First-principles data

1. C (Fd-3m), Ge on C's site, neutral, 1e20 defects/cm³: r²SCAN + T-matrix and Boltzmann transport (remark: this method missed its lab check) mean phonon-defect scattering rate from the force-constant change alone (4 THz) 0.068 ns⁻¹, mean phonon-defect scattering rate from the force-constant change alone (6 THz) 0.36 ns⁻¹, mean phonon-defect scattering rate from the force-constant change alone (8 THz) 1.3 ns⁻¹, mean phonon-defect scattering rate from the force-constant change alone (12 THz) 9.3 ns⁻¹, mean phonon-defect scattering rate from the force-constant change alone (16 THz) 70 ns⁻¹, mean phonon-defect scattering rate from the force-constant change alone (24 THz) 71 ns⁻¹
2. β-silicon carbide, Y_C defect, off-centre Y configuration, q = +3, n_def = 1 × 10^20 cm^-3, phonon–electron scattering omitted: HSE06 (partly with r²SCAN force constants) + T-matrix and Boltzmann transport (remark: the same calculation in r2SCAN missed its lab check on dopants that give free carriers; the defect's scattering is probably a little low; from a small supercell, whose images affect the defect strongly) mean phonon-defect scattering rate from the force-constant change alone (2 THz) 1.2 ns⁻¹, mean phonon-defect scattering rate from the force-constant change alone (3 THz) 150 ns⁻¹, mean phonon-defect scattering rate from the force-constant change alone (4 THz) 30 ns⁻¹, mean phonon-defect scattering rate from the force-constant change alone (6 THz) 120 ns⁻¹, mean phonon-defect scattering rate from the force-constant change alone (8 THz) 240 ns⁻¹, mean phonon-defect scattering rate from the force-constant change alone (12 THz) 190 ns⁻¹
3. sapphire (alumina), C_O defect, q = +4, C relaxed off-site to a vacancy–interstitial-like geometry, no electron–phonon scattering, defect density 1e20 cm⁻³: HSE06 (partly with r²SCAN force constants) + T-matrix and Boltzmann transport (remark: the same calculation in r2SCAN missed its lab check on dopants that give free carriers; the defect's scattering is probably a little low) mean phonon-defect scattering rate from the force-constant change alone (2 THz) 3.5 ns⁻¹, mean phonon-defect scattering rate from the force-constant change alone (3 THz) 24 ns⁻¹, mean phonon-defect scattering rate from the force-constant change alone (4 THz) 130 ns⁻¹, mean phonon-defect scattering rate from the force-constant change alone (6 THz) 370 ns⁻¹, mean phonon-defect scattering rate from the force-constant change alone (8 THz) 320 ns⁻¹, mean phonon-defect scattering rate from the force-constant change alone (12 THz) 300 ns⁻¹
4. wurtzite GaN (P63mc), interstitial B, charge +3, no free-carrier scattering, 1e20 defects/cm³: HSE06 (partly with r²SCAN force constants) + T-matrix and Boltzmann transport (remark: the same calculation in r2SCAN missed its lab check on dopants that give free carriers; the defect's scattering is probably a little low; from a small supercell, whose images affect the defect strongly) mean phonon-defect scattering rate from the force-constant change alone (1 THz) 0.49 ns⁻¹, mean phonon-defect scattering rate from the force-constant change alone (1.5 THz) 4.8 ns⁻¹, mean phonon-defect scattering rate from the force-constant change alone (2 THz) 73 ns⁻¹, mean phonon-defect scattering rate from the force-constant change alone (3 THz) 110 ns⁻¹, mean phonon-defect scattering rate from the force-constant change alone (4 THz) 92 ns⁻¹, mean phonon-defect scattering rate from the force-constant change alone (6 THz) 130 ns⁻¹
5. wurtzite ZnO (P63mc), V on Zn's site, charge +3, no free-carrier scattering, 1e20 defects/cm³: HSE06 (partly with r²SCAN force constants) + T-matrix and Boltzmann transport (remark: the same calculation in r2SCAN missed its lab check on dopants that give free carriers; the defect's scattering is probably a little low; the longest shear waves are probably too slow) mean phonon-defect scattering rate from the force-constant change alone (0.5 THz) 0.10 ns⁻¹, mean phonon-defect scattering rate from the force-constant change alone (1 THz) 1.1 ns⁻¹
6. wurtzite aluminum nitride (P6_3mc), Ni_Al defect, 1×10^20 uncharged defects per cm³, each with 3 unpaired electrons: r²SCAN + T-matrix and Boltzmann transport (remark: this method missed its lab check; leaves out scattering by the defect's spin or reorientation) mean phonon-defect scattering rate from the force-constant change alone (2 THz) 0.065 ns⁻¹, mean phonon-defect scattering rate from the force-constant change alone (3 THz) 0.32 ns⁻¹, mean phonon-defect scattering rate from the force-constant change alone (4 THz) 1.0 ns⁻¹, mean phonon-defect scattering rate from the force-constant change alone (6 THz) 7.3 ns⁻¹, mean phonon-defect scattering rate from the force-constant change alone (8 THz) 41 ns⁻¹, mean phonon-defect scattering rate from the force-constant change alone (12 THz) 35 ns⁻¹
7. cubic boron arsenide, Ge_B defect, defects of charge +1 at 1 × 10²⁰ cm⁻³, no scattering by free electrons or holes: HSE06 (partly with r²SCAN force constants) + T-matrix and Boltzmann transport (remark: the same calculation in r2SCAN missed its lab check on dopants that give free carriers; from a small supercell, whose images affect the defect strongly) mean phonon-defect scattering rate from the force-constant change alone (1.5 THz) 0.049 ns⁻¹, mean phonon-defect scattering rate from the force-constant change alone (2 THz) 0.17 ns⁻¹, mean phonon-defect scattering rate from the force-constant change alone (3 THz) 1.3 ns⁻¹, mean phonon-defect scattering rate from the force-constant change alone (4 THz) 14 ns⁻¹, mean phonon-defect scattering rate from the force-constant change alone (6 THz) 42 ns⁻¹, mean phonon-defect scattering rate from the force-constant change alone (8 THz) 14 ns⁻¹
8. indium gallium zinc oxide (R3m), Na_In defect, ordered cell, defect charge -2, defect density 1e20 cm⁻³, scattering by free carriers not included: PBEsol (partly with r²SCAN force constants) + T-matrix and Boltzmann transport (remark: the same calculation in r2SCAN missed its lab check on dopants that give free carriers; the defect's scattering is probably a little low; the change in the bonds probably reaches beyond the atoms calculated; the real, disordered material conducts heat much less well) mean phonon-defect scattering rate from the force-constant change alone (0.5 THz) 0.038 ns⁻¹, mean phonon-defect scattering rate from the force-constant change alone (1 THz) 0.54 ns⁻¹, mean phonon-defect scattering rate from the force-constant change alone (1.5 THz) 2.8 ns⁻¹, mean phonon-defect scattering rate from the force-constant change alone (2 THz) 35 ns⁻¹, mean phonon-defect scattering rate from the force-constant change alone (3 THz) 72 ns⁻¹, mean phonon-defect scattering rate from the force-constant change alone (4 THz) 67 ns⁻¹
9. B3 aluminum phosphide, Si_P defect, defects of charge -1 at 1 × 10²⁰ cm⁻³, no scattering by free electrons or holes: r²SCAN + T-matrix and Boltzmann transport (remark: this method missed its lab check on dopants that give free carriers; the defect's scattering is probably a little low; the change in the bonds probably reaches beyond the atoms calculated) mean phonon-defect scattering rate from the force-constant change alone (1 THz) 0.013 ns⁻¹, mean phonon-defect scattering rate from the force-constant change alone (1.5 THz) 0.074 ns⁻¹, mean phonon-defect scattering rate from the force-constant change alone (2 THz) 0.27 ns⁻¹, mean phonon-defect scattering rate from the force-constant change alone (3 THz) 2.8 ns⁻¹, mean phonon-defect scattering rate from the force-constant change alone (4 THz) 25 ns⁻¹, mean phonon-defect scattering rate from the force-constant change alone (6 THz) 30 ns⁻¹
10. monoclinic gallium oxide, Fe_Ga defect, octahedral Ga site, charge +2, 3 unpaired electrons, no free-carrier scattering, 1e20 defects/cm³: PBEsol (partly with r²SCAN force constants) + T-matrix and Boltzmann transport (remark: the same calculation in r2SCAN missed its lab check on dopants that give free carriers; the defect's scattering is probably a little low; leaves out scattering by the defect's spin or reorientation; the change in the bonds probably reaches beyond the atoms calculated; sensitive to a small gap between the defect's levels) mean phonon-defect scattering rate from the force-constant change alone (1.5 THz) 3.3 ns⁻¹, mean phonon-defect scattering rate from the force-constant change alone (2 THz) 12 ns⁻¹, mean phonon-defect scattering rate from the force-constant change alone (3 THz) 46 ns⁻¹, mean phonon-defect scattering rate from the force-constant change alone (4 THz) 62 ns⁻¹, mean phonon-defect scattering rate from the force-constant change alone (6 THz) 75 ns⁻¹
11. zincblende gallium arsenide (F-43m), Fe_Ga defect, 1×10^20 uncharged defects per cm³, each with 5 unpaired electrons: PBEsol (partly with r²SCAN force constants) + T-matrix and Boltzmann transport (remark: the same calculation in r2SCAN missed its lab check; leaves out scattering by the defect's spin or reorientation; the change in the bonds probably reaches beyond the atoms calculated) mean phonon-defect scattering rate from the force-constant change alone (0.5 THz) 0.029 ns⁻¹, mean phonon-defect scattering rate from the force-constant change alone (1 THz) 0.59 ns⁻¹, mean phonon-defect scattering rate from the force-constant change alone (1.5 THz) 4.3 ns⁻¹, mean phonon-defect scattering rate from the force-constant change alone (2 THz) 16 ns⁻¹, mean phonon-defect scattering rate from the force-constant change alone (3 THz) 30 ns⁻¹, mean phonon-defect scattering rate from the force-constant change alone (4 THz) 6.2 ns⁻¹
12. diamond cubic silicon, W_Si defect, 1×10^20 uncharged defects per cm³, each with 2 unpaired electrons: HSE06 (partly with r²SCAN force constants) + T-matrix and Boltzmann transport (remark: the same calculation in r2SCAN missed its lab check; leaves out scattering by the defect's spin or reorientation; from a small supercell, whose images affect the defect strongly) mean phonon-defect scattering rate from the force-constant change alone (1 THz) 0.12 ns⁻¹, mean phonon-defect scattering rate from the force-constant change alone (1.5 THz) 0.63 ns⁻¹, mean phonon-defect scattering rate from the force-constant change alone (2 THz) 2.2 ns⁻¹, mean phonon-defect scattering rate from the force-constant change alone (3 THz) 23 ns⁻¹, mean phonon-defect scattering rate from the force-constant change alone (4 THz) 160 ns⁻¹, mean phonon-defect scattering rate from the force-constant change alone (6 THz) 90 ns⁻¹
13. aluminum antimonide (F-43m), C_Sb defect, defects of charge -1 at 1 × 10²⁰ cm⁻³, no scattering by free electrons or holes: r²SCAN + T-matrix and Boltzmann transport (remark: this method missed its lab check on dopants that give free carriers; the defect's scattering is probably a little low) mean phonon-defect scattering rate from the force-constant change alone (0.5 THz) 0.023 ns⁻¹, mean phonon-defect scattering rate from the force-constant change alone (1 THz) 0.64 ns⁻¹, mean phonon-defect scattering rate from the force-constant change alone (1.5 THz) 7.8 ns⁻¹, mean phonon-defect scattering rate from the force-constant change alone (2 THz) 41 ns⁻¹, mean phonon-defect scattering rate from the force-constant change alone (3 THz) 130 ns⁻¹
14. zincblende indium phosphide (F-43m), Hf_In defect, defects of charge +1 at 1 × 10²⁰ cm⁻³, no scattering by free electrons or holes: PBEsol (partly with r²SCAN force constants) + T-matrix and Boltzmann transport (remark: the same calculation in r2SCAN missed its lab check on dopants that give free carriers; the defect's scattering is probably a little low) mean phonon-defect scattering rate from the force-constant change alone (0.5 THz) 0.073 ns⁻¹, mean phonon-defect scattering rate from the force-constant change alone (1 THz) 2.2 ns⁻¹, mean phonon-defect scattering rate from the force-constant change alone (1.5 THz) 28 ns⁻¹, mean phonon-defect scattering rate from the force-constant change alone (2 THz) 46 ns⁻¹, mean phonon-defect scattering rate from the force-constant change alone (3 THz) 2.7 ns⁻¹
15. periclase (magnesium oxide), Ge_Mg defect, defects of charge +2 at 1 × 10²⁰ cm⁻³, no scattering by free electrons or holes: r²SCAN + T-matrix and Boltzmann transport (remark: this method missed its lab check on dopants that give free carriers; the defect's scattering is probably a little low) mean phonon-defect scattering rate from the force-constant change alone (2 THz) 0.16 ns⁻¹, mean phonon-defect scattering rate from the force-constant change alone (3 THz) 0.72 ns⁻¹, mean phonon-defect scattering rate from the force-constant change alone (4 THz) 2.0 ns⁻¹, mean phonon-defect scattering rate from the force-constant change alone (6 THz) 31 ns⁻¹, mean phonon-defect scattering rate from the force-constant change alone (8 THz) 90 ns⁻¹, mean phonon-defect scattering rate from the force-constant change alone (12 THz) 140 ns⁻¹
16. c-boron phosphide, N_P defect, charge state 0, 1×10²⁰ defects per cm³: PBEsol (partly with r²SCAN force constants) + T-matrix and Boltzmann transport (remark: the same calculation in r2SCAN missed its lab check) mean phonon-defect scattering rate from the force-constant change alone (1.5 THz) 0.0024 ns⁻¹, mean phonon-defect scattering rate from the force-constant change alone (2 THz) 0.0082 ns⁻¹, mean phonon-defect scattering rate from the force-constant change alone (3 THz) 0.054 ns⁻¹, mean phonon-defect scattering rate from the force-constant change alone (4 THz) 0.24 ns⁻¹, mean phonon-defect scattering rate from the force-constant change alone (6 THz) 2.7 ns⁻¹, mean phonon-defect scattering rate from the force-constant change alone (8 THz) 16 ns⁻¹
17. alpha-germanium, As_Ge defect, defects of charge +1 at 1 × 10²⁰ cm⁻³, no scattering by free electrons or holes: r²SCAN + T-matrix and Boltzmann transport (remark: this method missed its lab check on dopants that give free carriers) mean phonon-defect scattering rate from the force-constant change alone (0.5 THz) 0.00063 ns⁻¹, mean phonon-defect scattering rate from the force-constant change alone (1 THz) 0.014 ns⁻¹, mean phonon-defect scattering rate from the force-constant change alone (1.5 THz) 0.11 ns⁻¹, mean phonon-defect scattering rate from the force-constant change alone (2 THz) 1.7 ns⁻¹, mean phonon-defect scattering rate from the force-constant change alone (3 THz) 3.0 ns⁻¹, mean phonon-defect scattering rate from the force-constant change alone (4 THz) 0.98 ns⁻¹
18. β-silicon nitride (P6_3/m), Li_i defect, defects of charge +1 at 1 × 10²⁰ cm⁻³, no scattering by free electrons or holes: HSE06 (partly with r²SCAN force constants) + T-matrix and Boltzmann transport (remark: the same calculation in r2SCAN missed its lab check on dopants that give free carriers; the defect's scattering is probably a little low; this method makes the pure crystal's conductivity far too high; rough, as an atom is too loosely held to be harmonic) mean phonon-defect scattering rate from the force-constant change alone (2 THz) 0.096 ns⁻¹, mean phonon-defect scattering rate from the force-constant change alone (3 THz) 0.72 ns⁻¹, mean phonon-defect scattering rate from the force-constant change alone (4 THz) 1.3 ns⁻¹, mean phonon-defect scattering rate from the force-constant change alone (6 THz) 12 ns⁻¹, mean phonon-defect scattering rate from the force-constant change alone (8 THz) 36 ns⁻¹, mean phonon-defect scattering rate from the force-constant change alone (12 THz) 28 ns⁻¹